Simulation summary

r2SCAN+rVV10 predicts that RuCoNiSi6 (space group P3m1, trigonal) (biaxially strained by +1.5% in the (0001) plane, cell otherwise fixed) has a DOS within ~0.2 eV of EF of 0.307 states/eV per atom.